Computed values

At the DFT-PBEsol level, Ti2Pd5Cu (I4/mmm, tetragonal) (with the lattice vectors of Mn2Pd5Cu) shows a density of states within about 0.2 eV of the Fermi level of 1.071 states/eV per atom, a spin polarisation near the Fermi level of 44.62 % and a largest spin moment on one atom of 0.337 μB.